DFT results

r2SCAN gives Sc₄Ni₃Pt₂ (C2/m, No. 12) a 3d orbital population per Sc atom (occupied states) of 1.9, a scandium 3d band centre (filled states only, Fermi level at zero) of -2.50 eV, a 3d orbital population per Ni atom (occupied states) of 8.9, a nickel 3d band centre (filled states only, Fermi level at zero) of -1.97 eV, a 5d orbital population per Pt atom (occupied states) of 9.0 and a platinum 5d band centre (filled states only, Fermi level at zero) of -4.01 eV. r2SCAN gives Pt₃Au (R3̄m, No. 166) a 5d orbital population per Pt atom (occupied states) of 9.0, a platinum 5d band centre (filled states only, Fermi level at zero) of -3.17 eV, a 5d orbital population per Au atom (occupied states) of 9.7 and a gold 5d band centre (filled states only, Fermi level at zero) of -4.32 eV. r2SCAN predicts that CaMgCuAl (C2/m, No. 12) has a 3d orbital population per Cu atom (occupied states) of 9.8, a copper 3d band centre (filled states only, Fermi level at zero) of -3.31 eV, a 3p orbital population per Al atom (occupied states) of 3.0 and an aluminum 3p band centre (filled states only, Fermi level at zero) of -2.38 eV. r2SCAN predicts that BaMnRuAs2 (I-4m2) has a 5p orbital population per Ba atom (occupied states) of 6.0, a barium 5p band centre (filled states only, Fermi level at zero) of -14.15 eV, a 3d orbital population per Mn atom (occupied states) of 5.7, a manganese 3d band centre (filled states only, Fermi level at zero) of -3.08 eV, a 4d orbital population per Ru atom (occupied states) of 7.5 and a ruthenium 4d band centre (filled states only, Fermi level at zero) of -2.69 eV. r2SCAN+rVV10 gives Tl₂MnUTe₄ (P2/m, No. 10) a 6s orbital population per Tl atom (occupied states) of 1.9, a thallium 6s band centre (filled states only, Fermi level at zero) of -5.36 eV, a 6p orbital population per Tl atom (occupied states) of 1.1, a 3d orbital population per Mn atom (occupied states) of 5.4, a manganese 3d band centre (filled states only, Fermi level at zero) of -3.78 eV and a 6d orbital population per U atom (occupied states) of 2.5. r2SCAN gives NaTl₂IrF₆ (Fm3̄m, No. 225) a 2p orbital population per F atom (occupied states) of 5.6 and an occupied F 2p band center relative to the valence band maximum of -4.94 eV. r2SCAN+U gives ZnNiMnF6 (P-31c) a 2p orbital population per F atom (occupied states) of 5.8 and an occupied F 2p band center relative to the valence band maximum of -4.29 eV. r2SCAN predicts that NiIr₂Ge₄ (C2/m, No. 12) has a 3d orbital population per Ni atom (occupied states) of 8.8, a nickel 3d band centre (filled states only, Fermi level at zero) of -2.64 eV, a 5d orbital population per Ir atom (occupied states) of 8.1, an iridium 5d band centre (filled states only, Fermi level at zero) of -3.11 eV, a 4s orbital population per Ge atom (occupied states) of 1.5 and a germanium 4s band centre (filled states only, Fermi level at zero) of -8.80 eV. r2SCAN predicts that ScZr₃P₄ (P2/c, No. 13) has a 3d orbital population per Sc atom (occupied states) of 1.9, a scandium 3d band centre (filled states only, Fermi level at zero) of -3.36 eV, a 4d orbital population per Zr atom (occupied states) of 3.1, a 3p orbital population per P atom (occupied states) of 3.9 and a phosphorus 3p band centre (filled states only, Fermi level at zero) of -3.94 eV. r2SCAN gives Ba₃Rh₄Sn₁₆ (I4/mmm, No. 139) a 5p orbital population per Ba atom (occupied states) of 6.0, a barium 5p band centre (filled states only, Fermi level at zero) of -14.26 eV, a 4d orbital population per Rh atom (occupied states) of 8.5, a rhodium 4d band centre (filled states only, Fermi level at zero) of -2.60 eV, a 5s orbital population per Sn atom (occupied states) of 1.5 and a tin 5s band centre (filled states only, Fermi level at zero) of -7.27 eV. r2SCAN+rVV10 predicts that RePO₃Cl₆ (P2₁/c, No. 14) has a 5d orbital population per Re atom (occupied states) of 4.1, an occupied Re 5d band center relative to the valence band maximum of -4.82 eV, a 3p orbital population per P atom (occupied states) of 1.4, an occupied P 3p band center relative to the valence band maximum of -5.76 eV, a 2p orbital population per O atom (occupied states) of 4.6 and an occupied O 2p band center relative to the valence band maximum of -3.33 eV. r2SCAN+rVV10 gives NbIBrCl₂ (Immm, No. 71) a 4d orbital population per Nb atom (occupied states) of 3.8, a 5p orbital population per I atom (occupied states) of 4.9, an occupied I 5p band center relative to the valence band maximum of -2.41 eV, a 4p orbital population per Br atom (occupied states) of 5.3, an occupied Br 4p band center relative to the valence band maximum of -2.52 eV and a 3p orbital population per Cl atom (occupied states) of 5.3. r2SCAN gives Ag₇AuF₁₂ (Immm, No. 71) a 4d orbital population per Ag atom (occupied states) of 9.7, a silver 4d band centre (filled states only, Fermi level at zero) of -2.02 eV, a 5d orbital population per Au atom (occupied states) of 8.8, a gold 5d band centre (filled states only, Fermi level at zero) of -4.59 eV, a 2p orbital population per F atom (occupied states) of 5.6 and a fluorine 2p band centre (filled states only, Fermi level at zero) of -4.51 eV. r2SCAN predicts that LaNi₈P₂ (C2/m, No. 12) has a 5d orbital population per La atom (occupied states) of 2.5, a lanthanum 5d band centre (filled states only, Fermi level at zero) of -3.16 eV, a 4f orbital population per La atom (occupied states) of 0.2, a lanthanum 4f band centre (filled states only, Fermi level at zero) of -1.99 eV, a 3d orbital population per Ni atom (occupied states) of 8.8 and a nickel 3d band centre (filled states only, Fermi level at zero) of -2.04 eV. r2SCAN gives Ta4VS8 (P63/mmc) a 5d orbital population per Ta atom (occupied states) of 4.0, a 3d orbital population per V atom (occupied states) of 3.7, a vanadium 3d band centre (filled states only, Fermi level at zero) of -2.13 eV, a 3p orbital population per S atom (occupied states) of 4.5 and a sulfur 3p band centre (filled states only, Fermi level at zero) of -4.04 eV. r2SCAN+rVV10 gives C12H11BrO2 (P21) a 2p orbital population per C atom (occupied states) of 2.8, an occupied C 2p band center relative to the valence band maximum of -4.85 eV, a 1s orbital population per H atom (occupied states) of 0.7, an occupied H 1s band center relative to the valence band maximum of -5.35 eV, a 2p orbital population per O atom (occupied states) of 4.5 and an occupied O 2p band center relative to the valence band maximum of -3.79 eV. r2SCAN gives ScTi₃Sn₂N₂ (P3m1, No. 156) a 5p orbital population per Sn atom (occupied states) of 2.9, a tin 5p band centre (filled states only, Fermi level at zero) of -3.62 eV, a 2p orbital population per N atom (occupied states) of 4.2 and a nitrogen 2p band centre (filled states only, Fermi level at zero) of -5.35 eV. r2SCAN gives LaZrCu (Cmcm, No. 63) a 5d orbital population per La atom (occupied states) of 2.4, a lanthanum 5d band centre (filled states only, Fermi level at zero) of -1.76 eV, a 4f orbital population per La atom (occupied states) of 0.2, a lanthanum 4f band centre (filled states only, Fermi level at zero) of -1.27 eV, a 4d orbital population per Zr atom (occupied states) of 3.1 and a zirconium 4d band centre (filled states only, Fermi level at zero) of -1.45 eV. r2SCAN gives Lu₂MgS₄ (Fd3̄m, No. 227) a 5d orbital population per Lu atom (occupied states) of 1.8, a 4f orbital population per Lu atom (occupied states) of 14, an occupied Lu 4f band center relative to the valence band maximum of -3.56 eV, a 3p orbital population per S atom (occupied states) of 4.9 and an occupied S 3p band center relative to the valence band maximum of -1.87 eV. r2SCAN predicts that Ba₃Ga₈Sn₃ (C2/m, No. 12) has a 5s orbital population per Sn atom (occupied states) of 1.4, a tin 5s band centre (filled states only, Fermi level at zero) of -7.26 eV, a 5p orbital population per Sn atom (occupied states) of 2.8 and a tin 5p band centre (filled states only, Fermi level at zero) of -2.95 eV. r2SCAN predicts that CsTl₂BiF₆ (P2₁/c, No. 14) has a 5p orbital population per Cs atom (occupied states) of 5.9, an occupied Cs 5p band center relative to the valence band maximum of -6.38 eV, a 6s orbital population per Tl atom (occupied states) of 1.9, an occupied Tl 6s band center relative to the valence band maximum of -2.52 eV, a 6p orbital population per Tl atom (occupied states) of 0.4 and an occupied Tl 6p band center relative to the valence band maximum of -3.05 eV. r2SCAN predicts that Zr₂Rh₃Zn (P3̄m1, No. 164) has a 4d orbital population per Zr atom (occupied states) of 2.9, a zirconium 4d band centre (filled states only, Fermi level at zero) of -3.35 eV, a 4d orbital population per Rh atom (occupied states) of 8.4, a rhodium 4d band centre (filled states only, Fermi level at zero) of -3.22 eV, a 3d orbital population per Zn atom (occupied states) of 10 and a zinc 3d band centre (filled states only, Fermi level at zero) of -7.43 eV. r2SCAN predicts that PrRhZn (Pnma, No. 62) has a 5d orbital population per Pr atom (occupied states) of 2.4, a praseodymium 5d band centre (filled states only, Fermi level at zero) of -2.37 eV, a 4d orbital population per Rh atom (occupied states) of 8.6, a rhodium 4d band centre (filled states only, Fermi level at zero) of -2.25 eV, a 3d orbital population per Zn atom (occupied states) of 10 and a zinc 3d band centre (filled states only, Fermi level at zero) of -7.19 eV. r2SCAN+U predicts that Mn₂GeO₄ (Imma, No. 74) has a 3d orbital population per Mn atom (occupied states) of 5.2, an occupied Mn 3d band center relative to the valence band maximum of -3.08 eV, a 4s orbital population per Ge atom (occupied states) of 0.6, an occupied Ge 4s band center relative to the valence band maximum of -9.41 eV, a 4p orbital population per Ge atom (occupied states) of 1.0 and an occupied Ge 4p band center relative to the valence band maximum of -6.35 eV. r2SCAN+rVV10 gives CsKMg₂P₂ (P4mm, No. 99) a 5p orbital population per Cs atom (occupied states) of 5.9, an occupied Cs 5p band center relative to the valence band maximum of -9.12 eV, a 3p orbital population per K atom (occupied states) of 6.0, an occupied K 3p band center relative to the valence band maximum of -14.71 eV, a 3p orbital population per P atom (occupied states) of 5.0 and an occupied P 3p band center relative to the valence band maximum of -1.30 eV. r2SCAN+U predicts that orthoferrite EuFeO₃ has a 5d orbital population per Eu atom (occupied states) of 1.2, an occupied Eu 5d band center relative to the valence band maximum of -3.19 eV, a 4f orbital population per Eu atom (occupied states) of 6.2, an occupied Eu 4f band center relative to the valence band maximum of -1.18 eV, a 3d orbital population per Fe atom (occupied states) of 5.7 and an occupied Fe 3d band center relative to the valence band maximum of -5.51 eV. r2SCAN+rVV10 predicts that C₉H₁₂N₂O₅ (C2, No. 5) has a 2p orbital population per N atom (occupied states) of 3.9 and an occupied N 2p band center relative to the valence band maximum of -6.77 eV. r2SCAN gives Cu₄CdZnSn₂S₈ (P4̄2m, No. 111) a 3d orbital population per Cu atom (occupied states) of 9.8, an occupied Cu 3d band center relative to the valence band maximum of -1.83 eV, a 4d orbital population per Cd atom (occupied states) of 10, an occupied Cd 4d band center relative to the valence band maximum of -8.96 eV, a 3d orbital population per Zn atom (occupied states) of 10 and an occupied Zn 3d band center relative to the valence band maximum of -7.40 eV. r2SCAN+rVV10 gives TlSb (C2/m, No. 12) a 6s orbital population per Tl atom (occupied states) of 1.8, a thallium 6s band centre (filled states only, Fermi level at zero) of -5.61 eV, a 6p orbital population per Tl atom (occupied states) of 1.3, a thallium 6p band centre (filled states only, Fermi level at zero) of -4.00 eV, a 5s orbital population per Sb atom (occupied states) of 1.7 and an antimony 5s band centre (filled states only, Fermi level at zero) of -9.09 eV. r2SCAN predicts that SrYNiSe₃ (C2/m, No. 12) has a 4d orbital population per Y atom (occupied states) of 2.0, a 3d orbital population per Ni atom (occupied states) of 8.8, a nickel 3d band centre (filled states only, Fermi level at zero) of -1.90 eV, a 4p orbital population per Se atom (occupied states) of 4.9 and a selenium 4p band centre (filled states only, Fermi level at zero) of -3.56 eV. r2SCAN predicts that Sc₂CuAgSn₂ (P3m1, No. 156) has a 5s orbital population per Sn atom (occupied states) of 1.5, a tin 5s band centre (filled states only, Fermi level at zero) of -8.15 eV, a 5p orbital population per Sn atom (occupied states) of 3.5 and a tin 5p band centre (filled states only, Fermi level at zero) of -2.90 eV. r2SCAN gives Ba₂AgZn₆Ga (C2/m, No. 12) a 4s orbital population per Ga atom (occupied states) of 1.7, a gallium 4s band centre (filled states only, Fermi level at zero) of -6.02 eV, a 4p orbital population per Ga atom (occupied states) of 3.4 and a gallium 4p band centre (filled states only, Fermi level at zero) of -2.26 eV.